Calculated properties

[DFT-PBEsol] tetragonal TiNb3C2N2 in I4/mmm: elastic tensor component C33 = 693.0 GPa, elastic tensor component C44 = 157.0 GPa, Poisson's ratio (Voigt–Reuss–Hill average) = 0.242, speed of sound (longitudinal, polycrystalline) = 8.822 km s⁻¹, vt (polycrystal) = 5.144 km s⁻¹, Debye temperature from elastic constants = 776.0 K